First-principles data

According to r2SCAN+rVV10, rutile TiO$_2$ with 1 Ti replaced by Sc and 1 by P in a supercell of 8 formula units (lowest arrangement found, stress-free, space group Cm) (remark: not checked against measurements) has an effective coordination number (ECoN) of P of 4.9, a maximum atomic displacement of P relative to its ideal position of 0.37 Å, an average Sc bond length of 2.075 Å, a min. Sc bond length of 2.062 Å, an effective coordination number (ECoN) of Sc of 6 and a maximum atomic displacement of Sc relative to its ideal position of 0.07 Å.